Computed values

* TbOsB4 in Pbam: r²SCAN ρλ figure of merit along the worst transport axis 35.6 ×10⁻¹⁶ Ω m²
* Ti2RuIr in P4/mmm: r²SCAN density of states at the Fermi level 0.72 per eV per atom
* Sc6Ga2Al in P-62m, #189: r²SCAN magnetization M 0.4 μB per atom
* Pt2Zn3 in C2/m, #12: r²SCAN DOS at the Fermi level (SOC included) 0.31 per eV per atom, cohesive energy including spin-orbit coupling 3.42 eV per atom
* C10H16AgF6N4P in C2/c, #15: r2SCAN+rVV10 electron m* (∥ c) 0.38 m0, me* along b 23 m0
* Mg4In2N in I41/amd: r²SCAN density of states at the Fermi level 0.13 per eV per atom
* PdPtCuIn in F-43m: r²SCAN CIELAB lightness 80, CIELAB red-green coordinate a* 1, CIELAB b* 10, C* 10
* SnTe2Se6 in C2/m, #12: r2SCAN+rVV10 B0 30 GPa